{"compound": "Ta₂ZrB₄", "space_group": "Immm", "method": "r2SCAN", "real relative permittivity (n² − k²) at 633 nm": 2.8, "ε_2 at 633 nm": 22}
{"compound": "W₂TiMnLi₄O₁₂", "space_group": "P1", "method": "r²SCAN+U shifted to the HSE06 gap", "direct absorption onset at α = 1 μm⁻¹ [eV]": 3.11, "theoretical onset–gap separation (E_onset − E_gap) [eV]": 0.14, "direct absorption onset at α = 10 μm⁻¹ [eV]": 3.54, "direct absorption coefficient at 589 nm [per μm]": 0.00, "ideal solar conversion efficiency of a 0.5 micron thick PV cell without phonon-assisted absorption [%]": 3.3}